Task: estimate the HSE06 ΔSCF on r2SCAN+rVV10 geometries result for an N atom (bonded to H and 2 C) of intact adsorbed imidazole on dehydrated amorphous SiO$_{2}$ surface exposing strained silicon atoms and bearing 1.4 free OH groups per square nanometer (coverage 0.69 per nm²) (remark: not checked against measurements; one small patch, and a learned potential made the glass; the surface is metastable, as it has a lower form).
Answer: core-level N 1s binding-energy shift (relative to N bonded to H and 2 C in gaseous imidazole) 1.82 eV

Q: What does r2SCAN ΔSCF on r2SCAN+rVV10 geometries give for an N atom (in N2, which has no bond to the surface; bonded to N; one of 2 alike) of reacted N2O (split into N2 (with no bond to the surface) and O (on Si)) on F-covered Si(100)-p(2×1) with all dimers doubly occupied (one F per dimer Si) (coverage 0.85 per nm²) (remark: not checked against measurements; other products may be lower; less sure, as electrons probably drifted into a level that the hole pulls down)?
A: The N 1s binding energy shift relative to N bonded to N in gas-phase N$_{2}$O is -0.14 eV and the N 1s binding-energy shift due to final-state effects (relative to N bonded to N in N$_{2}$O gas) is -0.84 eV.

Q: What does PBEsol ΔSCF on r2SCAN+rVV10 geometries give for an N atom (in C2H7NSi; bonded to 2 C and Si) of the adsorbed product of the step N-H* + N-SiH(NMe2)2* → (N)2SiH(NMe2)* + HNMe2 (earlier: SiH(NMe2)3 binds at N-H and loses NMe2 as HNMe2) on β-Si3N4(0001) with 6.0 NH2 and 6.0 NH per nm² (coverage 0.67 per nm²) (remark: not checked against measurements; the product may have lower forms)?
A: The N 1s BE shift relative to N coordinated to 2 C and one Si in tris(dimethylamino)silane (TDMAS) vapor is -1.38 eV.

Task: estimate the HSE06 ΔSCF on r2SCAN+rVV10 geometries result for an N atom (in C8H21HfN2O; bonded to 2 C and Hf) of the adsorbed product of the step O-Hf(NEt2)3* + H2O → O-Hf(NEt2)2(OH)* + HNEt2 (earlier: Hf(NEt2)4 binds at O-H and loses NEt2 as HNEt2) on hydroxylated monoclinic HfO2(-111), with 2.3 terminal OH and 2.3 bridging OH per nm² (coverage 0.76 per nm²) (remark: not checked against measurements; the product may have lower forms).
Answer: core-level N 1s binding-energy shift (relative to N bonded to 2 C and Hf in gaseous Hf(NEt2)4) 0.10 eV

Task: estimate the HSE06 ΔSCF result for an N atom (bonded to 3 Si at 1.74 to 1.82 Å; 1.8 Å from the defect's centre; 1.8 Å into the amorphous Si3N4 from the interface at the N face (000-1) of Al0.25Ga0.75N) at a Si dangling bond (backed by three N) (charge 0; spin moment 1 μB; 1.0 Å into the amorphous Si3N4 from the interface at the N face (000-1) of Al0.25Ga0.75N) in a stack of Si$_{3}$N$_{4}$/Al$_{0.25}$Ga$_{0.75}$N stack with interfaces on the polar Al$_{0.25}$Ga$_{0.75}$N faces (remark: atoms' shifts narrowly missed their lab check; one small model of the interface; the mean of any spin-split line).
Answer: XPS binding-energy shift of N 1s from the same atom's defect-free value -0.08 eV

Task: estimate the RPBE ΔSCF on r2SCAN+rVV10 geometries result for an N atom (in C2H5N; bonded to 2 C, and to 2 Ru of the surface) of the adsorbed product of the step NMe2* → MeN=CH2* + H* (earlier: NMe2 is adsorbed alone) on pristine Ru(0001) (coverage 0.99 per nm²) (remark: not checked against measurements; the product may have lower forms).
Answer: core-level N 1s binding-energy shift (relative to N bonded to H and 2 C in gaseous HNMe2, after adding the adsorbate-free surface's work function) -1.79 eV

Task: estimate the RPBE ΔSCF on r2SCAN+rVV10 geometries result for an N atom (bonded to 2 C and Sn, and to Ru of the surface; one of 2 alike) of intact adsorbed Sn(NMe2)4 on bare RuAl(110) (coverage 1.00 per nm²) (remark: not checked against measurements; partly dissociated, with a bond stretched by over 18%; at best metastable, as a reacted form is lower).
Answer: N 1s binding energy shift with respect to N bound to 2 C and one Sn in gas-phase TDMASn after adding the work function of the adsorbate-free surface -0.90 eV

Task: estimate the PBEsol ΔSCF on r2SCAN geometries result for the $\mathrm{S_{N}}$–$\mathrm{V_{N}}$ pair in gallium mononitride (charge 0, atom: N with 4 Ga at 1.90 to 1.99 Å, 3.4 Å from the defect) (remark: such values missed their lab check).
Answer: N 1s core-level shift relative to the perfect crystal -0.48 eV